DFT results

DFT-HSE06 run on alpha-Al2O3, Ca substitutional on Al complexed with a Cl substitutional on O, charge +2, spin 1, about C1 symmetry, nucleus: Al with 6 O at 1.80 to 2.11 Å, 5.9 Å from the atom with the most spin (remark: the isotropic part lacks core polarization) finished: ²⁷Al isotropic hyperfine coupling constant = -13.2 MHz, axial part b of the aluminum-27 hyperfine interaction (A∥ = A_iso + 2b) = 0.35 MHz